Calculated properties

Q: What does HSE give for Na10TaW2SbS16 in #82?
A: The calculated energy band gap is 2.60 eV.

Task: estimate the HSE result for CuMn14S14At in #82.
Answer: calculated energy band gap 2.93 eV

Q: What does GGA-PBEsol give for CsMgMnSbO6 in #2?
A: The calculated energy band gap is 1.77 eV.

Q: What does r2SCAN+rVV10 give for B3AsP2 in #36?
A: The calculated energy band gap is 1.27 eV.

Task: estimate the HSE result for GdPd15PSe31 in #1.
Answer: calculated energy band gap 0.59 eV

Task: estimate the HSE result for CuMg3AlS5 in #160.
Answer: calculated energy band gap 1.11 eV

Q: What does HSE give for Y2CdSe4 in #36?
A: The calculated energy band gap is 1.86 eV.

Q: What does HSE give for NaLi2Al3Sb2Te2Br2 in #156?
A: The calculated energy band gap is 0.00 eV.

Q: What does vdW-DF3-opt2 give for indium monoselenide in #164?
A: The calculated energy band gap is 0.00 eV.
Experimentally, InSe (γ, R3m) has a band gap of 1.25 eV (single crystal, 298 K, PL peak energy, exfoliated multilayer flake about 20 nm thick, photoluminescence).

Q: What does DD-RSH-CAM with spin-orbit coupling give for CdBe3Te4 in #121?
A: The calculated energy band gap is 2.67 eV.

Q: What does DD-r2SCANH with spin-orbit coupling give for germanium(IV) sulfide in #122?
A: The calculated energy band gap is 4.20 eV.
In experiments on GeS2 (amorphous), the optical gap is 3.07 eV (298 K, Tauc gap).

Task: estimate the r2SCAN+rVV10 result for Zn3BeTe4 in #186.
Answer: calculated energy band gap 2.16 eV